GGA-PBE gives the (010) surface of W3SiGe5 in Fmm2 (14.1 Å film) an electronic DOS in a window of about ±0.2 eV centered on the Fermi energy of 0.602 states/eV per atom.